Simulation summary

compound & system & functional & remark & energy of the heaped or upright form less the flat-lying form [eV] \\
\hline
a 3-atom Cu cluster on Ru(0001) & unreacted with the surface & RPBE & the same calculation in r2SCAN+rVV10 missed its lab check & 1.25 \\
a 6-atom Cu cluster on Ag(111) & unreacted with the surface & RPBE & the same calculation in r2SCAN+rVV10 missed its lab check & 0.03 \\
a 4-atom Co cluster on bare TiC(100) & unreacted with the surface & r²SCAN+rVV10 & this method missed its lab check; rests on an intact structure that is metastable against reacting with the surface & 0.96 \\
a 5-atom Pd cluster on TiN(111), with a full layer of NH in the places of the next N & unreacted with the surface & r²SCAN+rVV10 & this method missed its lab check; a lower flat form between the capping groups may have been missed; an idealized termination & -1.33 \\